DFT results

Rb2CrF5 (P4/mmm), O substituting for F (2-fold site), 1 in 20; PBEsol; net spin moment of the cell: 1 μB; largest spin moment on one atom: 2.458 μB
cubic Co₂Nb (Fd3̄m), point defect Au_Nb, on 1 of 8 sublattice sites; PBEsol (remark: doubtful); net spin moment of the cell: 4.861 μB
SnS2 (R-3m), Y substituting for Sn (site 1 of 2), 1 in 12; PBEsol (remark: doubtful); net spin moment of the cell: 0.000 μB; largest spin moment on one atom: 0.000 μB
rhombohedral ClRb (R3m), point defect Sr_Rb (site 1 of 2), on 1 of 14 sublattice sites; BEEF-vdW (remark: doubtful); net spin moment of the cell: 0.002 μB; largest spin moment on one atom: 0.000 μB
trigonal BaF₆KV (P3m1), point defect Va_F⁰ (site 2 of 2), supercell of 27 atoms; r²SCAN+D3(BJ); net spin moment of the cell: 7 μB; largest spin moment on one atom: 2.022 μB
cubic BaO₃Os, point defect Va_Ba⁰, supercell of 35 atoms; HISS (remark: doubtful); net spin moment of the cell: 16 μB
tetragonal AgInS₂, point defect Co_In, on 1 of 8 sublattice sites; r2SCAN (remark: doubtful: two programs disagree under PBEsol); net spin moment of the cell: 3.922 μB
β-O₇V₂Zn₂, point defect Co_V, doped with 16.7% cobalt; r2SCAN; net spin moment of the cell: 3.997 μB; largest spin moment on one atom: 2.551 μB
wolframite-type NbO₄Sc (P2/c), point defect Na_Nb, on 1 of 4 sublattice sites; PBEsol; net spin moment of the cell: 4 μB; largest spin moment on one atom: 0.667 μB
monoclinic InLiO₆Si₂ (C2/c), point defect Pb_In, on 1 of 4 sublattice sites; PBEsol; net spin moment of the cell: 1 μB; largest spin moment on one atom: 0.188 μB
CaTiGe2O7 (C2), P substituting for O (site 2 of 4), 1 in 21; r2SCAN; net spin moment of the cell: 1 μB; largest spin moment on one atom: 0.383 μB
tetragonal CdMgO₄Zn₂ (I4̄), point defect Va_Zn⁰ (site 1 of 2), supercell of 32 atoms; PBEsol; net spin moment of the cell: 2 μB; largest spin moment on one atom: 0.361 μB
triclinic BrCl₃CuFe (P1), point defect Ni_Fe, on 1 of 4 sublattice sites; TASK; net spin moment of the cell: 2.001 μB; largest spin moment on one atom: 3.956 μB
monoclinic CaGeTe₂ (Pm), point defect Al_Ge, on 1 of 8 sublattice sites; r2SCAN; net spin moment of the cell: 1 μB; largest spin moment on one atom: 0.287 μB
Ba3Ti2MnO9 (P-3m1), neutral Ti-on-Ba antisite (site 1 of 2), 45-atom cell; r2SCAN; net spin moment of the cell: 10.99 μB; largest spin moment on one atom: 2.682 μB
tetragonal CoH₅Mg₂ (P4/nmm), point defect Va_H⁰ (site 2 of 2), supercell of 32 atoms; PBEsol (remark: doubtful: the moment doesn't fit the electron count, so bands are partly filled on this k-mesh); net spin moment of the cell: 0.821 μB; largest spin moment on one atom: 0.279 μB
stannite-type Cu₂GeSe₄Zn, point defect Co_Ge, on 1 of 4 sublattice sites; GAM (remark: doubtful: the moment doesn't fit the electron count, so bands are partly filled on this k-mesh); net spin moment of the cell: 2.775 μB; largest spin moment on one atom: 2.109 μB
CdSiP2 (I-42d), Fe substituting for Cd, 1 in 10; r2SCAN; net spin moment of the cell: 4 μB; largest spin moment on one atom: 3.288 μB
delafossite CuO₂Y (R3̄m), point defect P_O, on 1 of 26 sublattice sites; r2SCAN; net spin moment of the cell: 1 μB; largest spin moment on one atom: 0.237 μB
HfMnO4 (P2/c), neutral Mn vacancy, 24-atom cell; r2SCAN (remark: not the ground state; doubtful); net spin moment of the cell: 5 μB; largest spin moment on one atom: 2.484 μB
rhombohedral C₄Cr₂NbTa (R3̄m), point defect Hf_Nb, on 1 of 4 sublattice sites; PBEsol (remark: doubtful: the cells may differ in a second way, such as a distortion that only some of them made, so their differences needn't come from the stated change); net spin moment of the cell: 4.252 μB
CsGdTe4 (P4/nbm), neutral Gd interstitial, 24-atom cell; PBEsol (remark: doubtful); net spin moment of the cell: 34.44 μB; largest spin moment on one atom: 6.956 μB
monoclinic Mg₂MnO₃ (C2/m), point defect Ca_Mg, on 1 of 8 sublattice sites; AM05; net spin moment of the cell: 0.000 μB; largest spin moment on one atom: 4.447 μB
Sr2CrTaO6 (I4/m), Rb substituting for Sr, 1 in 8; r2SCAN (remark: not the ground state); net spin moment of the cell: 11 μB; largest spin moment on one atom: 2.330 μB
Tl2AlF5 (Cmcm), Pb substituting for Tl, 1 in 8; r2SCAN; net spin moment of the cell: 1 μB; largest spin moment on one atom: 0.175 μB
monoclinic AsNbO₄ (P2₁), point defect Ge_As, on 1 of 4 sublattice sites; PBEsol; net spin moment of the cell: 1 μB; largest spin moment on one atom: 0.148 μB
monoclinic C₃N₆Y₂ (C2/m), point defect Be_C (site 2 of 2), on 1 of 9 sublattice sites; PBEsol (remark: doubtful); net spin moment of the cell: 2 μB; largest spin moment on one atom: 0.863 μB
tetragonal Al₄Co₅Mn (P4/mmm), point defect Va_Al⁰ (site 2 of 2), supercell of 40 atoms; PBEsol (remark: doubtful); net spin moment of the cell: 16.52 μB
monoclinic B₂Cu₂SSe₃ (C2), point defect P_S, on 1 of 4 sublattice sites; r²SCAN+D4 (remark: doubtful: the moment doesn't fit the electron count, so bands are partly filled on this k-mesh); net spin moment of the cell: 0.887 μB; largest spin moment on one atom: 0.139 μB
trigonal AlF₆Fe (P3̄1c), point defect Fe_Al⁰, supercell of 48 atoms; r²SCAN+rVV10; net spin moment of the cell: 35 μB; largest spin moment on one atom: 4.209 μB
NaBa3TaO6 (R-3c), Hf substituting for Ta, 1 in 4; r2SCAN; net spin moment of the cell: 1 μB; largest spin moment on one atom: 0.097 μB
cubic Ba₂O₆PdZr (Fm3̄m), point defect Va_Zr⁰, supercell of 40 atoms; N12; net spin moment of the cell: 3.998 μB; largest spin moment on one atom: 0.418 μB